Calculated properties

Crystal; Case; Theory; Remark; Molecular adsorption energy (negative if bound) [eV]
amorphous SiO2 after drying, with exposed, strained Si and a free OH coverage of 1.4 per nm²; methoxo(methyl)bis(methylcyclopentadienyl)hafnium adsorbed, 1.45 nm² cell; r2SCAN+rVV10; "not checked against measurements; one patch of a glass that a learned potential made; the slab has a lower form"; -2.16
Si(100)-(2×1), with one H on each dimer atom, carrying the product of Si-H* + Ru(C6H6)(chd) → Si-Ru(C6H6)(chd·H)*; H2 adsorbed, 1.18 nm² cell; rev-vdW-DF2//r2SCAN+rVV10; not checked against measurements; -0.08
amorphous WO3 with 4.1 OH per nm² (a model of tungsten's native oxide), carrying the product of O-H* + Ru(acac)2(CO)2 → O-Ru(acac)(CO)2* + Hacac; H2 adsorbed, 1.46 nm² cell; rev-vdW-DF2//r2SCAN+rVV10; "not checked against measurements; one patch of a glass that a learned potential made; the precursor's own reaction is doubtful"; -0.08
bare c-TaN(100) (distorted); "HfCl4 adsorbed on a full inhibitor layer of ethanol (bound by EtOH → C2H5O* + ½ H2; 7.8 per nm²), less one molecule per cell,, 1.54 nm² cell"; optB88-vdW//r2SCAN+rVV10; "not checked against measurements; its electronic state is in doubt; the adsorbed precursor has a lower state, perhaps behind a barrier; the ideal slab's distortion is peculiar to this cell"; -0.50
TiN(100) (clean surface); "MoO2Cl2 adsorbed on a full inhibitor layer of pyrrole (bound by pyrrole → C4H4N* + ½ H2; 3.9 per nm²), less one molecule per cell,, 1.78 nm² cell"; r2SCAN+rVV10; not checked against measurements; -3.75
wurtzite-structure (B4) CoO(0001) with 5.7 bridging OH per nm², standing in for the native oxide of cobalt; "tricarbonyl(trimethylenemethane)ruthenium adsorbed on a full inhibitor layer of butanethiol (bound by BuSH + OH* → C4H9S* + H2O; 5.7 per nm²), 1.40 nm² cell"; r2SCAN+rVV10; not checked against measurements; -0.38
bare tungsten(110); "WF6 adsorbed on a full inhibitor layer of aniline (bound by aniline → C6H6N* + ½ H2; 2.7 per nm²), less one molecule per cell,, 1.48 nm² cell"; rev-vdW-DF2//r2SCAN+rVV10; not checked against measurements; -2.88
bare molybdenum(110); "Si(NCO)4 adsorbed on a full inhibitor layer of butanethiol (bound by BuSH → C4H9S* + ½ H2; 5.9 per nm²), less one molecule per cell,, 1.54 nm² cell"; rev-vdW-DF2//r2SCAN+rVV10; not checked against measurements; -0.47
amorphous Al2O3 with 7.2 OH per nm², carrying the product of O-H* + RuCp2 → O-Ru(C5H5)* + CpH; H2 adsorbed, 1.11 nm² cell; HSE06-D3(BJ)//r2SCAN+rVV10; "not checked against measurements; a bond of the adsorbed molecule is much longer than in the gas; one patch of a glass that a learned potential made; the slab has a lower form"; -0.18
hydroxylated (-111) surface of monoclinic HfO2 with terminal and bridging OH coverages of 2.3 and 2.3 nm⁻², respectively; tetrakis(ethylmethylamido)hafnium adsorbed, 1.31 nm² cell; optB88-vdW//r2SCAN+rVV10; not checked against measurements; -2.26
bare Cu(111); "dicobalt hexacarbonyl tert-butylacetylene adsorbed on a full inhibitor layer of aniline (bound by aniline → C6H6N* + ½ H2; 5.4 per nm²), 1.48 nm² cell"; rev-vdW-DF2//r2SCAN+rVV10; not checked against measurements; -0.59
bare Ru(0001); "bis(ethylcyclopentadienyl)ruthenium adsorbed on a full inhibitor layer of pinacolborane (bound by HBpin → BC6H12O2* + ½ H2; 2.5 per nm²), less one molecule per cell,, 1.57 nm² cell"; rev-vdW-DF2//r2SCAN+rVV10; not checked against measurements; -0.24
hydroxylated rutile SnO2(110), with 4.7 terminal OH and 4.7 bridging OH per nm²; "HfCl4 adsorbed on a full inhibitor layer of (dimethylamino)trimethylsilane (bound by SiMe3(NMe2) + H* → SiC3H9* + C2H7N; 2.3 per nm²), less one molecule per cell,, 1.29 nm² cell"; optB88-vdW//r2SCAN+rVV10; "not checked against measurements; sensitive to the slab's thickness"; -1.69
amorphous Si3N4 with 4.3 NH2 and 4.3 NH per nm², carrying the product of N-H* + MoO2(acac)2 → N-MoO2(acac)* + Hacac; H2 adsorbed, 2.33 nm² cell; rev-vdW-DF2//r2SCAN+rVV10; "not checked against measurements; one patch of a glass that a learned potential made; the precursor's own reaction is doubtful; the reference surface relaxed to a lower form; the slab has a lower form"; -0.06
bare cobalt(0001); "tricarbonyl(trimethylenemethane)ruthenium adsorbed on a full inhibitor layer of butylphosphonic acid (bound by BuPO3H2 → PC4H10O3* + ½ H2; 5.4 per nm²), less one molecule per cell,, 1.47 nm² cell"; rev-vdW-DF2//r2SCAN+rVV10; not checked against measurements; -0.59
bare β-Mo2N(001); tetrakis(dimethylamido)hafnium adsorbed, 1.44 nm² cell; optB88-vdW//r2SCAN+rVV10; "not checked against measurements; its electronic state is in doubt; r2SCAN+rVV10's magnetism here may be an artefact; the slab has a lower form"; -3.63
wurtzite ZnO(0001) surface hydroxylated with 5.6 OH/nm² at bridging sites; MoOCl4 adsorbed, 1.08 nm² cell; r2SCAN+rVV10; "not checked against measurements; a lower, reacted state exists; includes a rearrangement of the surface; the polar slab has an unscreened field"; -3.56
pristine Si–Co–Si trilayer-terminated CoSi2(111); tricarbonyl(trimethylenemethane)ruthenium adsorbed, 1.10 nm² cell; rev-vdW-DF2//r2SCAN+rVV10; "not checked against measurements; a lower, reacted state exists; includes a rearrangement of the surface; the adsorbed molecule has a nearly broken bond"; -2.51
(2×1)-reconstructed Si0.5Ge0.5(100) with each dimer atom capped by one Cl; SiCl4 adsorbed, 1.22 nm² cell; optB88-vdW//r2SCAN+rVV10; "not checked against measurements; one random arrangement of the alloy"; -0.38